Computed values

Formula & Symmetry & Method & Remark & ΔEf [eV per atom] \\
\hline
ordered MoS1.5Te0.5 & P3m1, No. 156 & r2SCAN & doubtful: it includes the strain energy of another functional's geometry & -0.74 \\
InGaAsN & I212121, No. 24 & SevenNet-l3i5 (machine-learned potential) & - & -0.05 \\
LiAgAsCl & Pmmn, No. 59 & PBE+D3 & doubtful: it includes the strain energy of another functional's geometry & -0.68 \\
Fe2CoPt & Pmmm, No. 47 & PBEsol & - & -0.06 \\